CuAlHfS₄ (Imma); HSE06+SOC; undoped conductivity over relaxation time (a, 600 K): 0.00018 ×10¹⁸ per Ω m s; undoped conductivity over relaxation time (a, 900 K): 0.012 ×10¹⁸ per Ω m s; undoped conductivity over relaxation time (b, 600 K): 0.00011 ×10¹⁸ per Ω m s; undoped conductivity over relaxation time (b, 900 K): 0.0077 ×10¹⁸ per Ω m s; undoped conductivity over relaxation time (c, 600 K): 8.7e-05 ×10¹⁸ per Ω m s; undoped conductivity over relaxation time (c, 900 K): 0.0054 ×10¹⁸ per Ω m s
CaAgSeF (P4/nmm); HSE06+SOC; undoped conductivity over relaxation time (a, 900 K): 4.3e-05 ×10¹⁸ per Ω m s; undoped conductivity over relaxation time (c, 900 K): 2.1e-05 ×10¹⁸ per Ω m s